Within PBEsol, the band of the torsion of CH3 bonded to N (mixed with the skeletal bend at N bonded to two C and Si; one mode per cell) at the reacting site after the step Hf-O-H* + SiH(NMe2)3 → Hf-O-SiH(NMe2)2* + HNMe2 (earlier: HfCl4 binds at O-H and loses Cl as HCl, then H2O replaces the grafted group's Cl with OH, releasing HCl (three times)) on α-cristobalite SiO₂(101) slab bearing 4.9 single silanols (≡Si-OH) per square nanometer of surface (slab model with a cell area of 1.6 nm²) (remark: not checked against measurements; the product may have lower forms; rough, from few k-points) is found to have an IR band intensity per simulation cell (sum over both field directions parallel to the surface) of 7.8 km/mol. Within PBEsol, the band of the Si-O stretch of OH bonded to Si (5 modes per cell) at the reacting site before the step O-H* + SiMe3(NMe2) → O-SiMe3* + HNMe2 on (111) face of silicon with one OH grafted onto each outermost silicon atom (slab model with a cell area of 1.2 nm²) (remark: not checked against measurements; an idealized termination) is found to have an integrated IR absorption intensity per cell, polarised along the surface normal of 210 km/mol.